an amorphous mixed oxide of indium, gallium and zinc in the atomic proportions 1:3:2 (defect-free) was studied in HSE06 ΔSCF on r2SCAN geometries (remark: such values missed their lab check; a learned potential made the glass), where its shift in the mean O 1s − Ga 2p binding-energy difference vs. crystalline β-Ga2O3, averaged over 8 quenched samples equals -0.18 eV, its minimum over 8 quenched samples of the shift in mean BE(O 1s) − BE(Ga 2p) from crystalline β-Ga2O3 equals -0.29 eV, its change in the mean O 1s − Ga 2p binding-energy difference relative to crystalline β-Ga2O3, highest of 8 quenched samples equals -0.07 eV, its 1σ variation of the shift in mean ΔBE(O 1s − Ga 2p) across 8 quenched models equals 0.08 eV, its sample-minus-crystalline In2O3 shift in the mean O 1s − In 3d binding-energy difference, averaged over 8 quenched samples equals 0.23 eV and its change in mean BE difference (O 1s minus In 3d) relative to crystalline In2O3, lower extreme of 8 quenched samples equals 0.04 eV.